Calculated properties

## SnGeSi (#8), +0.8% isotropic strain within the (001) plane
DFT-PBE results
atomic volume: 26.6 Å3/atom

## Y<sub>3</sub>FeB<sub>7</sub> (#63)
DFT-PBE results
calculated gap between occupied and unoccupied bands at the sampled k-points (may overestimate the band gap, reported as 0 below 0.1 eV): 0.00 eV

## rhombohedral lithium metaniobate (#161), under uniaxial strain of -1% in the [1-100] direction
DFT (r2SCAN) results
remark: doubtful
CBM effective mass: 1.14 mₑ

## TiMoSe2S2 (P-6m2), -2% biaxial strain in the (0001) plane
PBE+D3(BJ) results
atomic volume: 18.5 Å3/atom

## SnReS<sub>4</sub> (#187)
PBE+D3(BJ) results
mass density: 6.110 g cm⁻³
average distance from each atom to its closest neighbor: 2.494 Å
lattice parameter a: 3.414 Å
unit-cell edge length c: 11.66 Å
mean Re-site bond distance (CN = 6): 2.423 Å

## Ba<sub>2</sub>ZrTiO<sub>6</sub> (#99), initially P4mm
DFT-PBE results
remark: without LO-TO splitting
maximum zone-center phonon frequency (no LO-TO splitting): 725 cm^-1

## InS, sheet, +1.6% uniaxial strain in its plane, at right angles to a shortest lattice vector
DFT (LDA) results
CBM effective mass: 0.22 mₑ

## Ti<sub>9</sub>Nb (#187), under uniaxial strain of -3% in the [0001] direction
GFN1-xTB (tight binding) results
atomic volume: 16.9 Å3/atom

## Mg4TeSe3 (R3m)
MACE-MPA-0 (machine-learned potential) results
E<sub>form</sub>: -1.16 eV per atom

## Fe<sub>2</sub>CoPd<sub>3</sub>Ni<sub>2</sub> (#38)
PET-OMat-S (machine-learned potential) results
remark: without LO-TO splitting
maximum zone-center phonon frequency (no LO-TO splitting): 244 cm^-1

## AsSbSeTe<sub>2</sub>, free-standing 2D crystal
revTPSS results
EA: 4.30 eV

## W<sub>3</sub>RuN<sub>4</sub> (#156)
DFT-PBE results
near-Fermi-level density of states (DOS, window half-width ≈ 0.2 eV): 0.637 states/eV per atom

## Ga<sub>2</sub>NP (#156), -3% isotropic strain within the (0001) plane
DFT-PBE results
near-Fermi-level density of states (DOS, window half-width ≈ 0.2 eV): 0.095 states/eV per atom
strain energy E<sub>s</sub>: 20.68 meV/atom
average in-plane stress (tensile positive): -7.095 GPa

## rock-salt SnTe (Fm-3m)
B3PW91 results
calculated smallest valence-to-conduction band gap at the same k-point: 0.309 eV
experimental value: band gap 0.18 eV

## InGa<sub>3</sub>AlNAs<sub>4</sub> (#8)
DFT-PBEsol results
atomic volume: 20.6 Å3/atom

## MoVTe<sub>4</sub> (#187), -1.5% isotropic strain within the (0001) plane
rev-vdW-DF2 results
remark: doubtful
near-Fermi-level density of states (DOS, window half-width ≈ 0.2 eV): 0.324 states/eV per atom
spin polarization near E<sub>F</sub>: -11.77 %